DFT results

When Li3Mn4FeNi3CuGe4 (space group No. 215) is calculated with DFT (PBEsol), the lowest principal resistivity ρ_min at 300 K (phonon scattering only) is 26.50 micro-ohm cm, the average phonon-limited current spin polarization is 89 %, the magnitude of the mean phonon-limited current spin polarization is 89 % and the maximum current spin polarization in any direction (electron–phonon scattering only) is 89 %. We ran DFT (PBEsol) on cubic Zr2C (space group Fd-3m) and found that its lowest principal resistivity ρ_min at 300 K (phonon scattering only) is 16.10 micro-ohm cm, its ρ_max/ρ_min over crystal directions is 1.00, its electron-phonon resistivity at 77 K in the Ziman approximation is 1.61 micro-ohm cm, its phonon-limited TCR at 300 K is 0.424 % per K, its Drude relaxation time at 300 K is 32.9 fs and its Drude plasma frequency ω_p from PBEsol is 3.04 eV. We ran r2SCAN meta-GGA on Sc4As3Se (space group No. 65) and found that its lowest principal resistivity ρ_min at 300 K (phonon scattering only) is 16.33 micro-ohm cm. When Rb2KAg9Au6 (space group P6/mmm) is calculated with r2SCAN meta-GGA, the lowest principal resistivity ρ_min at 300 K (phonon scattering only) is 5.30 micro-ohm cm, the ρ_max/ρ_min over crystal directions is 2.82, the phonon contribution to the resistivity at 77 K (Ziman formula, r2SCAN meta-GGA) is 2.10 micro-ohm cm, the temperature coefficient of the phonon-limited resistivity at 300 K in r2SCAN is 0.340 % per K, the Drude momentum relaxation time at T = 300 K calculated with r²SCAN is 17.4 fs and the r2SCAN plasma frequency is 5.51 eV.